Formula; Symmetry; System; Functional; Remark; Result
GeSb₂Se₂Te₂; R3̄m, no. 166; under 0.5 GPa; r2SCAN; -; relative volume change -0.904 %
C₁₈H₁₆Cl₂N₄Pd; P1̄, no. 2; under 1.5 GPa; EV93; doubtful; reciprocal of the direction-averaged inverse hole effective mass 7.067 mₑ
MnFe₃PtCo; Pmm2, no. 25; constrained to the MnFe₃PtPd lattice; PBEsol; -; total magnetic moment per atom 2.1 μB per atom
FeTiAs; P6̄2m, no. 189; -; TM; -; total magnetic moment per atom 0.7 μB per atom
Ti3Cu2In3; P-62m; -; PBEsol; -; "DOS within ~0.2 eV of EF 0.916 states/eV per atom; largest on-site spin moment 0.014 μ_B"
InB₃P₃As; Cm, no. 8; -; GFN1-xTB (tight binding); -; DOS within ~0.2 eV of EF 0.034 states/eV per atom
RbLiPtF₆; P3̄1m, no. 162; -; HSE06; doubtful: it includes the strain energy of another functional's geometry; formation energy from the elements -1.5 eV atom⁻¹
TaNO; C2/m; +2.25% shear strain between [100] and [010]; r2SCAN; doubtful; reciprocal of the direction-averaged inverse hole effective mass 1.140 mₑ